Crystal, System, Theory, Remark, Product-state length of the new Cl-Mg bond [Å]
(110) MgF2, "ligand transfer F* + BCl3 → Cl* + BFCl2, which hands Cl to a top Mg atom (originally bonded to 5 F; already with 1 Cl in place of as many F), in-plane supercell area: 1.58 nm2", r²SCAN+rVV10, the product has a lower form, 2.49